transition-state theory on r²SCAN+rVV10 run on amorphous SiO2 after drying, with exposed, strained Si and a free OH coverage of 1.4 per nm², reaction Mo(CO)6 → Mo(CO)5* + CO, at a gas pressure of 10 Pa, in a 1.45 nm² simulation cell (remark: not checked against measurements; one patch of a glass that a learned potential made; the slab has a lower form) finished: Arrhenius activation energy of desorption of the gaseous product (250 °C) = 0.25 eV, log10 of the prefactor of desorption of the gaseous product in s⁻¹ (250 °C) = 15.0, log10 of the rate constant of desorption of the gaseous product in s⁻¹ (250 °C) = 12.6